First-principles data

Within PBE, a neutral Nb-on-Li antisite (next to 2 Cu, 2 Li, 6 Nb and 1 Zr) in LiZrNbCu in Pmm2 (32-atom cell) is found to have a mean outward shift of the defect site's first shell of neighbours of 0.043 Å and a largest shift of a host atom of 0.274 Å.